Formula  Symmetry  Case  Theory  Remark  ΔE_f [eV atom⁻¹]
Mg5Au3  I4/mcm  -  r2SCAN-L  doubtful: it includes the strain energy of another functional's geometry  -0.47
CaPb2SnTe3S  Pm  -  DFT-r2SCAN  -  -0.82
HfSeHBr  R3m  sheet, 1 layer  MACE-MPA-0+D3(BJ) (machine-learned potential)  -  -1.22
Zn2SeTe  I-42d  -  DFT-PBEsol  -  -0.52
Zn3Cd2HgTe6  Cm  -  DFT-HSE06  -  -0.53
At2Br  C2  -  DFT (LDA)  -  -0.37
half-Heusler GdPdBi  -  -  DFT-r2SCAN  -  -1.02
Y6Al2O  Fm-3m  -  DFT (LDA)  doubtful: it includes the strain energy of another functional's geometry  -0.91